DFT results

SnO₂ [C2, monoclinic], (001) biaxial strain, ε = -2% by GGA-PBEsol (remark: doubtful) -> hole eff. mass (directional harmonic avg.) 6.293 mₑ